DFT results

Formula  Case  Functional  Remark  Result
CHCHCCO(a) → CHCHC(a) + CO(a) on the iridium (100) surface  -  r2SCAN+rVV10//rev-vdW-DF2  the same calculation in rev-vdW-DF2 missed its lab check  activation barrier from the adsorbed reactant 0.41 eV
CH$_{3}$CH$_{2}$OH* → CH$_{3}$CH$_{2}$O* + H* on Mo(110) already carrying 3.6 × 10¹⁴ PF$_{3}$/cm²  simulation cell of 1.12 nm² in the surface plane  RPBE//rev-vdW-DF2  -  activation barrier from the adsorbed reactant 0.51 eV; reverse activation barrier from the separately adsorbed products 1.53 eV; energy of the transition state less that on the clean surface, both relative to the gas -0.11 eV
surface reaction Ru(dmbd)(CO)$_{3}$* -> Ru(CH$_{3}$C(CH)C(CH$_{2}$)CH$_{3}$)(CO)$_{3}$* + H* over the (0001) facet of Ru precovered with 7.5 CO per nm²  1.59 nm² cell, dmbd: 2,3-dimethylbutadiene  rev-vdW-DF2  this method missed its lab check on clean surfaces' barriers; the barrier may be too high, as the path starts above the reactants' lowest state; only an estimate, as no saddle converged  activation barrier from the adsorbed reactant 0.95 eV; energy of the transition state relative to the gas-phase reactant -2.36 eV
CoH(PF$_{3}$)$_{4}$* → CoH(PF$_{3}$)$_{3}$* + PF$_{3}$* on I-precovered, Si-terminated CoSi$_{2}$(111) (4.7 I/nm²)  simulation cell of 1.49 nm² in the surface plane  r2SCAN+rVV10//rev-vdW-DF2  the same calculation in rev-vdW-DF2 missed its lab check on clean surfaces' barriers; only an estimate, as no saddle converged  activation barrier from the adsorbed reactant 2.22 eV; energy of the transition state relative to the gas-phase reactant 1.64 eV; energy of the transition state less that on the clean surface, both relative to the gas 0.35 eV
the reaction Ta(CH3)Cl2* → Ta(CH3)Cl* + Cl* on N-terminated ε-TaN(10-11)  -  rev-vdW-DF2  this method missed its lab check  activation barrier from the adsorbed reactant 0.18 eV
elementary step Si$_{2}$H$_{6}$* → SiH$_{3}$SiH$_{2}$* + H* on the Si termination of Mo$_{3}$Si(110) at 17.7 nm⁻² F precoverage  simulation cell of 1.35 nm² in the surface plane  rev-vdW-DF2  this method missed its lab check on clean surfaces' barriers; the surface itself rearranges; it may split as it lands; the layer rearranges into a higher form than its reference, and a lower one may exist  activation barrier from the adsorbed reactant 2.60 eV
reaction AlCpCl2* → AlCpCl* + Cl* on Al/Cu-terminated η2-CuAl(001) (axes b < c < a)  -  r2SCAN+rVV10//rev-vdW-DF2  the same calculation in rev-vdW-DF2 missed its lab check; the top lies below the separated reactants or products  activation barrier from the adsorbed reactant 0.33 eV; energy of the transition state relative to the gas-phase reactant -1.94 eV
the reaction CHCHCCO* → CHCHC* + CO* on Rh(100)  -  optB88-vdW//rev-vdW-DF2  the same calculation in rev-vdW-DF2 missed its lab check  activation barrier from the adsorbed reactant 0.53 eV
Cu(dmap)2* → Cu(CH$_{3}$N(CH$_{3}$)CH$_{2}$C(CH$_{3}$)O)(dmap)* + H*, θ-CuAl$_{2}$(001) (Al-terminated), 2.7 C$_{2}$H$_{5}$ nm⁻² precoverage  1.83 nm² cell, dmap: 1-dimethylamino-2-propoxide  optB88-vdW//rev-vdW-DF2  the same calculation in rev-vdW-DF2 missed its lab check on clean surfaces' barriers; the surface itself rearranges; an adsorbed state may be short-lived; further bonds break past the saddle  activation barrier from the adsorbed reactant 1.53 eV
elementary step Ni(CH$_{2}$CHCH$_{2}$)$_{2}$* → Ni(CH$_{2}$CHCH$_{2}$)* + CH$_{2}$CHCH$_{2}$* on the Al/Ni termination of NiAl(110) in the presence of 22.4 preadsorbed Ni atoms/nm²  simulation cell of 0.94 nm² in the surface plane  RPBE//rev-vdW-DF2  the surface itself rearranges; the layer rearranges into a higher form than its reference, and a lower one may exist; an adsorbed state may be short-lived; the barrier may be too high, as the path starts above the reactants' lowest state; the saddle has no imaginary mode on a rigid slab; the saddle is mainly another motion than the bond's breaking  activation barrier from the adsorbed reactant 0.52 eV
Al(C$_{2}$H$_{5}$)$_{3}$F* → Al(C$_{2}$H$_{5}$)$_{2}$F* + C$_{2}$H$_{5}$* on Al/Ru-terminated RuAl(110)  -  RPBE//rev-vdW-DF2  a bond is so stretched that an adsorbate may be little more than its pieces  activation barrier from the adsorbed reactant 0.02 eV
SiHCl$_{3}$* → SiCl$_{3}$* + H* reaction on Ni-precovered (22.9 Ni/nm²), Ni-terminated δ-Ni$_{2}$Si(100) with axes b < a < c  simulation cell of 1.05 nm² in the surface plane  optB88-vdW//rev-vdW-DF2  the same calculation in rev-vdW-DF2 missed its lab check on clean surfaces' barriers; an adsorbed state may be short-lived; it may split as it lands; the saddle is mainly another motion than the bond's breaking  activation barrier from the adsorbed reactant 0.03 eV
dissociation step Mo(CO)5(ad) → Mo(CO)4(ad) + CO(ad) on β-Mo2N(001) with mixed Mo/N termination  -  rev-vdW-DF2  this method missed its lab check; only an estimate, as no saddle converged  activation barrier from the adsorbed reactant 0.06 eV
elementary step SiHCl$_{3}$* → SiCl$_{3}$* + H* on NiSi(111) (Ni/Si termination, CH$_{2}$CHCH$_{2}$ precoverage 1.7 nm⁻²)  simulation cell of 1.16 nm² in the surface plane  optB88-vdW//rev-vdW-DF2  the same calculation in rev-vdW-DF2 missed its lab check on clean surfaces' barriers  activation barrier from the adsorbed reactant 0.26 eV; energy of the transition state less that on the clean surface, both relative to the gas -0.18 eV
elementary step SiOCH(CH$_{3}$)$_{2}$* → CH$_{3}$CH(CH$_{3}$)O* + Si* over the Ti$_{5}$Si$_{3}$(0001) facet terminated by both silicon and titanium  -  r2SCAN+rVV10//rev-vdW-DF2  the same calculation in rev-vdW-DF2 missed its lab check; run without spin, with rev-vdW-DF2's change with spin added; the program warned about an electronic state  activation barrier from the adsorbed reactant 0.41 eV
reaction Pt(CH3)3(Cp)* → Pt(CH3)3* + (Cp)* on Pt(111)  -  rev-vdW-DF2  this method missed its lab check; only an estimate, as no saddle converged  activation barrier from the adsorbed reactant 0.56 eV; energy of the transition state relative to the gas-phase reactant -0.72 eV